Computed values

orthorhombic Ba$_{2}$LaSnS$_{5}$ in Cmc2$_{1}$, No. 36 by r2SCAN+rVV10 → ΔE$_{f}$ -1.93 eV/atom
Zr3Pd4Cu2 in C2/m by DFT-r2SCAN → real permittivity ε′ at 633 nm 9.4, ε″(633 nm) 19
orthorhombic La$_{3}$RuAg in Pnma, No. 62 by DFT-r2SCAN → Ru-site V$_{zz}$ -8.29 ×10²¹ V/m², (V$_{xx}$ − V$_{yy}$)/V$_{zz}$ at the Ru site 0.96, magnitude of C$_{Q}$(Ru) 92.2 MHz, maximum ruthenium nuclear quadrupole resonance (NQR) frequency 24.6 MHz, Ag-site V$_{zz}$ -7.00 ×10²¹ V/m², (V$_{xx}$ − V$_{yy}$)/V$_{zz}$ at the Ag site 0.23
Mg14TiCu in Amm2 by DFT-r2SCAN → DOS(E$_{F}$) 0.41 per eV per atom
monoclinic TlCu$_{2}$BrCl$_{2}$ in P2$_{1}$/m, No. 11 by r2SCAN+rVV10 → electron effective mass at 11° from the c axis 0.44 mₑ, electron effective mass along b 0.68 mₑ, m$_{e}$* at 11° from the (100) plane normal 0.89 mₑ
FrGdHgSe3 in Cmcm by r2SCAN+rVV10 → ⟨μ$_{spin}$(Gd)⟩ including induced moments 7 Bohr magnetons
HfZr2Ti in I-4m2 by DFT-r2SCAN → absolute value of the spin moment μ$_{S}$ at the Ti site (SOC included) 0.62 Bohr magnetons, net spin moment μ$_{S}$ from a spin-orbit calculation 0.53 μB per formula unit
tetragonal Ta$_{3}$W$_{2}$Rh in P4/mmm, No. 123 by DFT-r2SCAN → mean Bader charge on tantalum atoms 0.90 e, mean Bader charge on tungsten atoms -0.72 e, mean Bader charge on rhodium atoms -1.25 e
NiMoO4·H2O in C2/c by r2SCAN+U → ΔE$_{hull}$ 7 meV/atom, calculated density 3.79 g/cm3
tetragonal Pd$_{5}$AlP in P4/mmm, No. 123 by DFT-r2SCAN → shear modulus 71.1 GPa, Young's modulus 189 GPa, Poisson's ratio (μ) 0.33, calculated density 9.55 g/cm3, bulk modulus 185 GPa, universal anisotropy index A^U 0.54
tetragonal RuNbO$_{4}$ in I4$_{1}$md, No. 109 by DFT-HSE06 → effective mass of electrons 1.00 mₑ
Cu3(AsO4)2 in P-1 by DFT-HSE06 → calculated band gap E$_{g}$ 3.96 eV
orthorhombic KCaP$_{3}$O$_{9}$ in Pnma, No. 62 by DFT-r2SCAN → mean Bader charge on potassium atoms 0.92 e, mean Bader charge on calcium atoms 1.69 e, mean Bader charge on phosphorus atoms 3.86 e, mean Bader charge on oxygen atoms -1.58 e
monoclinic Ca$_{3}$Cu$_{2}$Si$_{4}$O$_{14}$ in C2/c, No. 15 by DFT-r2SCAN → hole effective density of states (Nv) at room temperature 6.2e+20 cm^-3, energy offset ΔE to the next same-spin valence band 0.00 eV, energy separation between the spin-up and spin-down valence-band maxima 0.06 eV
monoclinic C$_{14}$H$_{10}$ClN$_{3}$Pt in C2/c, No. 15 by r2SCAN+rVV10 → per-atom electron population of the occupied Pt(5d) states 8.4, platinum 5d band centre (filled states only, valence band top at zero) -2.11 eV, per-atom electron population of the occupied C(2p) states 2.7, carbon 2p band centre (filled states only, valence band top at zero) -5.46 eV, per-atom electron population of the occupied N(2p) states 3.4, nitrogen 2p band centre (filled states only, valence band top at zero) -5.83 eV
TiVGaC in P-6m2 by DFT-r2SCAN → DOS(E$_{F}$) 0.46 per eV per atom